Simulation summary

Crystal & Symmetry & System & Functional & Result \\
\hline
IrCoAl2 & P4/mmm & +3% biaxial strain in the (001) plane & r2SCAN & magnetic moment per atom 0.11 Bohr magnetons per atom \\
CoGe$_{2}$ & Cmce & +3% (100) biaxial strain & MACE-MPA-0 (machine-learned potential) & E$_{strained}$ − E$_{unstrained}$ 17.79 meV per atom; average in-plane stress (tensile positive) 6.070 GPa \\